Computed values

Task: estimate the scalar-relativistic ωB97M-V result for an isolated neutral O–Sr atom pair (lowest electronic state found, relative to the separate atoms) (remark: not checked against measurements).
Answer: V(r = 0.45 Å) 868.9 eV, V(r = 0.5 Å) 647.3 eV, V(r = 0.6 Å) 377.5 eV, V(r = 0.7 Å) 221.9 eV, V(r = 0.8 Å) 128.5 eV and V(r = 0.9 Å) 73.98 eV

Task: estimate the scalar-relativistic PBE0 result for an isolated pair of neutral Ba and Bi atoms (lowest electronic state found, relative to the separate atoms) (remark: not checked against measurements; lacks spin-orbit coupling, which matters here).
Answer: V(r = 2 Å) 9.848 eV, V(r = 2.2 Å) 3.828 eV, V(r = 2.4 Å) 0.789 eV, V(r = 2.6 Å) -0.616 eV and V(r = 2.8 Å) -1.120 eV